Computed values

Formula  Space group  Case  Theory  Surface energy per unit area [J/m2]
Hg₂CdS₃  Cc, No. 9  (221̄)-oriented surface  r2SCAN+rVV10  0.48